Calculated properties

RPBE//rev-vdW-DF2 run on Al(C2H5)3 adsorbed on Al-terminated Al3Ta(110) precovered with 2.9 N(CH3)2 per nm², 1.4 nm² cell (remark: the same calculation in rev-vdW-DF2 missed its lab check on clean surfaces; it may split as it lands) finished: energy of adsorption (negative = exothermic) = 0.29 eV
r2SCAN+rVV10 run on (000-1)-oriented 4H-SiC in which every outermost carbon atom carries one hydrogen atom, etch step (*Si)CH3 + H(g) → *Si• + CH4(g) (H• breaking the last C-Si back bond, from the C side; once the site has reacted with 2 H2), 0.98 nm² slab model (remark: may include the relief of strain in an etched pit; on the hexagonally stacked one of this polytype's two terraces) finished: vacuum-referenced energy of the slab's highest occupied state after reaction and desorption of any volatile product = -2.29 eV, lowest unoccupied eigenvalue of the reacted slab, referenced to the vacuum level, with no gas-phase products present = -1.34 eV, dipole moment change Δμ_z per cell (z pointing out of the surface, after minus before the step, any volatile product removed) = 0.06 e Å
PBEsol ΔSCF on r2SCAN+rVV10 geometries run on hydroxylated bixbyite In2O3(111) surface with 3.4 bridging OH groups per nm², N atom (in C8H24N4Ta; bonded to 2 C and Ta) of the adsorbed product of the step O-H* + Ta(NMe2)5 → O-Ta(NMe2)4* + HNMe2, adsorption density 0.56 nm⁻² (remark: not checked against measurements; the product may have lower forms) finished: core-level N 1s binding-energy shift relative to N bonded to 2 C and Ta in gaseous Ta(NMe2)5, a mean over 5 such atoms = 0.12 eV
PBEsol ΔSCF on HSE06 geometries run on polar-oriented GaN with SiO2 overlayers, Ga atom (bonded to 3 N at 1.98 to 2.02 Å; 3.0 Å from the defect's centre; 0.6 Å into the GaN from the interface at the Ga face (0001) of GaN) at an O vacancy with added F (charge 0; spin moment 1 μB; 1.0 Å into the amorphous SiO2 from the interface at the Ga face (0001) of GaN) in a stack (remark: atoms' shifts narrowly missed their lab check; one small model of the interface) finished: initial-state term of the Ga 2p XPS chemical shift, measured from the mean peak position within the GaN layer of the defect-free model = -0.14 eV, final-state contribution to the Ga 2p binding-energy shift relative to the mean line inside defect-free GaN = -0.08 eV
HSE06 ΔSCF on r2SCAN+rVV10 geometries run on (101) surface of α-cristobalite SiO2 with a single-silanol density of 4.9 nm⁻², O atom (in C4H13N2O3Si; bonded to 2 O) of the adsorbed product of the step O-SiH(NMe2)2* + O3 → O-SiH(NMe2)(NMeCH2-OOOH)* (earlier: SiH(NMe2)3 binds at O-H and loses NMe2 as HNMe2), adsorption density 0.61 nm⁻² (remark: not checked against measurements; the product may have lower forms; less sure, as electrons probably drifted into a level that the hole pulls down) finished: ΔBE O 1s (ref. O bonded to 2 O in gas-phase O3) = -6.79 eV
r2SCAN ΔSCF run on 3C-gallium phosphide, Tc replacing Ga, charge 0, atom: Ga with 4 P at 2.36 to 2.38 Å, 3.9 Å from the defect (remark: such values missed their lab check, which had only other elements; one k-point can split like atoms by about 0.3 eV) finished: Ga 2p BE shift vs. pristine crystal = -0.11 eV, initial-state term of ΔE_B(Ga 2p) (defective minus perfect crystal) = -0.04 eV, final-state contribution to the Ga 2p core-level shift relative to the perfect crystal = -0.07 eV
DFT-HSE06 run on monoclinic hafnium oxide, Ta replacing Hf adjacent to Sn replacing Hf, charge 0, spin 1/2, about C1 symmetry, nucleus: O with 2 Hf at 2.03 to 2.10 Å and 1 Sn at 2.05 Å, 2.05 Å from the atom with the most spin (remark: this charge is never the stable one) finished: ¹⁷O A_iso = -61.0 MHz, axial component of the ¹⁷O hyperfine tensor, (A∥ − A_iso)/2 = -8.93 MHz, oxygen-17 quadrupole coupling constant (QCC) = -2.43 MHz, η = 0.65, Voronoi spin population of the atom = 0.056 electrons, spin-up minus spin-down s occupation in the atom's PAW sphere = 0.007 electrons
PBE0-D3(BJ)/SMD//B3LYP-D4 run on the aqueous oxidation of the Si-Ge bond of SiH2-Ge on an edge of a ten-atom cage cut from silicon and capped with H, as on a (100) face, with Si elsewhere (a cluster model of SiGe) by HO2⁻, 3 further explicit waters, etchant at 1 mol/L, multistep oxidation (remark: this method missed its lab check; the change with temperature is unreliable; ωB97M-V's barriers for Ge and SiGe are far above those from measured etch rates) finished: log10 of the reaction rate per bond in 1/s from the Eyring equation at 80 °C with 1 M etchant = 4.3
ωB97M-V/C-PCM//B3LYP-D4 with no outer waters and a literature proton hydration energy run on the aqueous equilibrium [Au(C5H7O2)(H2O)] ⇌ [Au(C5H7O2)(OH)]⁻ + H⁺, ligand, in any protonation state: acetylacetonate (remark: the same calculation in ωB97M-V/SMD missed its lab check) finished: acid dissociation constant (pKa) at 25 °C = 7.3
DFT-r2SCAN run on fluorine interstitial defect in a-Ga-Zn-O, Ga/Zn = 2/1, fluorine incorporated as fluoride, bridging two zinc atoms at 1.87 and 2.02 Å, defect charge -1 (remark: a learned potential made the glass) finished: highest defect-mode frequency in the harmonic, fixed-host approximation = 456 1/cm, AIM charge q(F) of that atom = -0.78 e
G0W0@ωB97X-D3(BJ)//ωB97X-D3(BJ) run on gaseous NbF4(OtBu), name: (tert-butoxo)tetrafluoroniobium (remark: not checked against measurements) finished: binding energy of occupied level 25 counted down from the HOMO, degenerate levels counted once = 36.1 eV
r2SCAN on HSE06 geometries run on wurtzite AlN [P63mc], Hf on Al's site next to Li on Al's site, charge +1, spin 1, about Cs symmetry, nucleus: Hf with 5 N at 1.99 to 2.82 Å, part of the defect, 4.43 Å from the atom with the most spin finished: Voronoi spin population of the atom = 0.004 electrons
HSE06 ΔSCF on r2SCAN+rVV10 geometries run on La2O3(0001) (hexagonal, hydroxylated, 10.0 OH/nm²), surface O atom (bonded to 2 H and 2 La; donating an H bond to O; 0.1 Å above the adsorbate-free surface's top heavy atom) beside reacted SiMe3Cl (split into C3H9Si (on O) and Cl (on La)), adsorption density 0.83 nm⁻² (remark: its lab check passed, but had no case like this; one of several forms of this termination; the surface is metastable, as it has a lower form; other products may be lower; a little less sure, as it converged slowly) finished: binding energy E_b of the oxygen 1s level with respect to the vacuum level of the surface without adsorbates (calibrated to one measured line) = 536.82 eV
TASK run on a P vacancy near the interface of pseudomorphic In0.5Ga0.5As on InP(001), 2.3 Å into the InP from interface 1, at a site bonded to 4 In (remark: one site in one model; one charge is only metastable; the same calculation in HSE06 missed its lab check) finished: E(+3/+2) − E_V, with E_V of In0.5Ga0.5As = -0.23 eV, E(+3/+1) − E_V, with E_V of In0.5Ga0.5As = -0.50 eV, E(+2/+1) − E_V, with E_V of In0.5Ga0.5As = -0.76 eV
DD-r2SCAN run on zincite (zinc oxide), Sc replacing Zn, charge-state-specific ground-state geometry (remark: not checked against measurements) finished: relaxation volume ΔV_rel of the +1 charge state, Fermi energy at the valence band edge = 6.1 Å3, V_rel (q = +1, E_F = CBM) = 8.5 Å3, strain derivative of the defect formation energy, dE_f/dε, for biaxial tension in the (001) plane, q = +1, E_F at the VBM = -97 meV/%, strain sensitivity of the charged-state formation energy at the VBM, q = +1, uniaxial tensile stress along [100], signed per unit tensile strain = -26 meV/%
DFT-r2SCAN run on amorphous Ga-Zn-O with Ga:Zn = 5:1, O atom (bonded to 3 Ga; 3.33 Å from the defect) at interstitial H (charge -1; as a hydroxyl; nearest metals Ga at 2.5 Å, Zn at 2.6 Å, Ga at 2.7 Å, Zn at 2.8 Å and Ga at 3.0 Å) (remark: such values missed their lab check; a learned potential made the glass; metals trap two of the electrons) finished: ¹⁷O quadrupolar coupling constant C_Q = 4.57 MHz, quadrupole asymmetry parameter η = 0.56
DD-PBE0 on HSE06 geometries run on wurtzite gallium nitride, F at an interstitial site adjacent to Li replacing Ga, charge -2, spin 1/2, about Cs symmetry, nucleus: N with 3 Ga at 1.88 to 1.93 Å, with the most spin finished: a_iso(¹⁴N) = 32.1 MHz, axial part b of the ¹⁴N hyperfine interaction (A∥ = a_iso + 2b) = 38.4 MHz, ¹⁴N nuclear quadrupole coupling constant = 3.72 MHz, Voronoi spin population of the atom = 0.785 electrons
rev-vdW-DF2 run on clean ZrN(100) surface, ordered monolayer of the carboxylic acid C19H38O2 (R-COOH → RCOO* + ½ H2, R = octadecyl), 3.82 × 10¹⁴ molecules/cm², 2 per cell (remark: this kind of calculation missed its lab check) finished: adlayer thickness from the outermost atom of the uncoated surface to that of the adsorbates, disregarding hydrogen = 18.6 Å
HSE06 on r2SCAN geometries run on amorphous In-Ga-O with In:Ga = 1:1, In atom (bonded to 5 O and 1 H; to 6 O without the defect; 2.28 Å from the defect) at an O vacancy holding one H (charge +1; as H on metal; the missing O was bonded to 2 In and 1 Ga; nearest metals Ga at 1.7 Å, In at 2.2 Å, In at 2.3 Å, In at 3.6 Å and In at 3.7 Å) (remark: such values missed their lab check, which had only other elements; a learned potential made the glass) finished: QCC C_Q for In-115 = -292 MHz
DFT-r2SCAN run on bulk BP (F-43m) in which O substitutes for 3.12% of the P (N_O = 1.3×10²¹ cm⁻³), without spin-orbit coupling, r2SCAN cell size and shape kept as before doping, periodically spaced neutral dopants, local point group 3m (remark: not checked against measurements; other states lie between the host-like edges) finished: calculated occupied–unoccupied gap of the doped cell on the sampled k-grid = 0.520 eV
r2SCAN+rVV10 run on 2H-MoSe2 [P63/mmc], interstitial K finished: Bader charge on K for defect charge state q = +1 = 0.73 e
LAK ΔSCF on r2SCAN geometries run on amorphous mixed oxide of indium, gallium and zinc in the atomic proportions 1:3:6, Ga atom (neighbours O at 1.87, 1.87, 1.94, 2.01 and 2.01 Å; nearest metal Zn at 2.87 Å), quenched structure 7, no defects (remark: not checked against measurements; a learned potential made the glass) finished: E_B(Ga 2p) − ⟨E_B(Ga 2p, defect-free film)⟩ = -0.20 eV
DFT-r2SCAN run on Ni3Si (trinickel silicide) [Pm-3m], Ar at a vacancy trap on the Ni sublattice, 11 Ni and 1 Si neighbouring Ar, after migration of one Si from its own sublattice to that of Ni finished: Ar LVM energy (lowest of 3 modes, fixed host) = 24 meV, Ar LVM energy (middle of 3 modes, fixed host) = 25 meV, highest of the three localised-mode energies of argon (frozen host) = 31 meV
rev-vdW-DF2 run on atomic Si adsorbed on Si-terminated Mo3Si(110) precovered with 17.7 Si per nm², lateral cell area: 1.35 nm² (remark: the surface itself rearranges; the search may have missed a lower arrangement of the layer) finished: net Bader charge of the adsorbate = 0.19 e, work function shift upon adsorption = 0.00 eV, wavenumber of the stiffest harmonic adsorbate mode = 242 1/cm
G0W0@ωB97X-D3(BJ)//ωB97X-D3(BJ) run on gaseous V(NEtMe)2, name: bis(ethylmethylamido)vanadium (remark: not checked against measurements) finished: binding energy of occupied level 1 counted down from the HOMO, degenerate levels counted once = 6.9 eV, binding energy of occupied level 2 counted down from the HOMO, degenerate levels counted once = 7.0 eV, binding energy of occupied level 3 counted down from the HOMO, degenerate levels counted once = 7.0 eV, binding energy of occupied level 4 counted down from the HOMO, degenerate levels counted once = 7.1 eV, binding energy of occupied level 5 counted down from the HOMO, degenerate levels counted once = 7.4 eV, binding energy of occupied level 6 counted down from the HOMO, degenerate levels counted once = 7.8 eV
r2SCAN+rVV10//rev-vdW-DF2 run on reaction Rh(EtCp)(CO)2(g) + 0.4565 (CH3)3CNH2(g) → Rh(s) + 1.196 cyclo[C(CHCH3)CHCHCHCH](g) + 2 HCHO(g) + 0.4565 HCN(g) (remark: this method missed its lab check, putting depositions too far uphill) finished: reaction energy without zero-point or thermal corrections = 4.00 eV, Δ_rG at 200 °C, p_i = 1 bar for every gas = 2.11 eV, Δ_rG at 300 °C, p_i = 1 bar for every gas = 1.77 eV, Δ_rG at 400 °C, p_i = 1 bar for every gas = 1.43 eV
ωB97X-D3(BJ) run on gas-phase protolysis Ti(NH2)2CpCl + NH3 → Ti(NH2)3Cp + HCl finished: entropy of reaction at 298 K and 1 bar = -2.1 J/(mol K), ΔZPE of reaction = -9.2 kJ mol⁻¹
HSE06 on r2SCAN geometries run on SnO2 (P42/mnm) doped on the Sn site at an atomic ratio V/(V+Sn) of 4.17% (1.1×10²¹ cm⁻³), periodic neutral impurities, r2SCAN lattice of the undoped host, spin-orbit coupling neglected (remark: not checked against measurements) finished: centroid of the second-lowest minority-spin V d band in the conduction band, measured from the valence band maximum = 5.00 eV, lower band edge of the second-lowest V d minority-spin level in the CB above the VB edge = 4.78 eV, E_top of the second-lowest minority-spin V-d resonance in the conduction band, relative to the valence-band maximum = 5.09 eV, filling of the second minority-spin V d level counted up from the lowest, in the conduction band = 0.0 %, V site share of the second-lowest spin-minority V d resonance in the conduction band = 62 %
r2SCAN+rVV10 on rev-vdW-DF2 geometries run on bare tetragonal SrTiO3(001), TiO2-ended, ordered monolayer of the thiol C6H6S (R-SH → RS* + H*, R = phenyl, H* on a surface anion), 3.3 × 10¹⁴ molecules/cm², 1 per cell (remark: this kind of calculation missed its lab check; such changes were mostly too negative) finished: work function change upon coating (vacuum level shift, no band bending) = 0.13 eV
LAK on r2SCAN geometries run on amorphous In-Ga-Zn oxide (In:Ga:Zn = 3:1:1), Zn atom (bonded to 4 O; 3.63 Å from the defect) at an O vacancy holding one H (charge -1; as H on metal; the missing O was bonded to 2 In, 1 Ga and 1 Zn; nearest metals Zn at 2.0 Å, Ga at 2.1 Å, In at 2.3 Å, In at 2.5 Å and In at 3.2 Å) (remark: such values missed their lab check; a learned potential made the glass; it may ionize in a larger cell; metals trap two of the electrons, and in HSE06 such forms are almost never as stable as charge +1) finished: nuclear quadrupole coupling constant C_Q of ⁶⁷Zn = -29.2 MHz
DFT-r2SCAN run on nickel interstitial in amorphous Hf2Si2O5N2, +1 charge state, average over supercells (remark: a learned potential made the glass) finished: Bader charge of Ni in the initial-state minimum before the hop = 0.72 e, M_tot at the migration IS = 1 Bohr magnetons, nearest-neighbour distance of Ni in the initial state of migration = 2.00 Å, strain energy of the glass in the initial state of migration = 0.70 eV
DFT-PBEsol run on cuprite cuprous oxide, Ar_i diffusion, path: the lowest for long-range travel, charge 0 (remark: not a true saddle in this method; an unconfirmed saddle; depends on the cell's size; not checked against measurements) finished: ΔV_m (> 0 if the migration barrier rises under compression) = -14.6 Å3, minimum ∂E_m/∂ε_biax over orientations, (001) plane, tensile strain positive = -45 meV/%, biaxial strain sensitivity of the activation energy for migration, (001) plane, tension positive, signed maximum over orientations = 75 meV/%, lowest (signed) strain coefficient of the migration energy among orientations, under uniaxial tension along [110] = -67 meV/%, highest change in migration barrier per unit tensile strain over all orientations, uniaxial stress along [110] = 54 meV/%